Within r2SCAN on r2SCAN+rVV10 geometries, the adsorbed product of the step O-SiMe3* + H → O-SiMe2(CH2)* + H2 (earlier: SiMe3(NMe2) binds at O-H and loses NMe2 as HNMe2) on α-cristobalite SiO2 (101) with silanol number α_OH = 4.9 nm⁻² (single silanols) (surface coverage 0.61 nm⁻²) (remark: the product may have lower forms) is found to have a shift of the vacuum level by the adsorbate (relative to the adsorbate-free surface) of -0.31 eV. Intact adsorbed NbF5 on hydroxylated α-Al2O3(0001), with 15.3 bridging OH per nm² (coverage 0.73 per nm²) was studied in r2SCAN on r2SCAN+rVV10 geometries (remark: a bond of the surface opens), where its shift of the vacuum level by the adsorbate (relative to the adsorbate-free surface) equals 1.10 eV.